Calculated properties

elementary step CH₃C(C)CHC(CH₃)CHO* + O* → CH₃C(C)CC(CH₃)CHO* + OH* on Ru(101̄1) / rev-vdW-DF2 (remark: this method missed its lab check) / barrier height from the separately adsorbed reactants 1.88 eV
elementary step MoO₂(C₂H₅)F* + H* → MoO₂F* + C₂H₆* on Mo(110) / rev-vdW-DF2 (remark: this method missed its lab check; the saddle is only one stage's, and another may be higher; DFT didn't follow the whole path) / barrier height from the separately adsorbed reactants 0.71 eV